DFT results

Te11Se [C2] / PBEsol / volume: 31.4 Å3/atom
HfTa3Si4 [Pmm2] / PET-MAD-S 1.6 (machine-learned potential) (remark: doubtful: it relaxed to a cell whose proportions differ from the given one's by over 8%) / volume: 16.4 Å3/atom
2H-SiGe, ε_[11-20] = -1.5%, uniaxial / PBE / volume: 21.7 Å3/atom
SiSn [Pm-3m] / GFN1-xTB (tight binding) / volume: 17.2 Å3/atom
ZrRuN2 [R-3m], (0001) biaxial strain, ε = +2% / PBE / volume: 11.0 Å3/atom
RuFe2Pt [P4/mmm], ε_[110] = +1.6%, uniaxial / PBEsol / volume: 12.8 Å3/atom
FePtPdNi [Pmmm], ε_[010] = +1%, uniaxial / PBEsol / volume: 13.2 Å3/atom
NiCoPt2 [Cmmm], (010) biaxial strain, ε = +1% / EAM (force field) / volume: 12.8 Å3/atom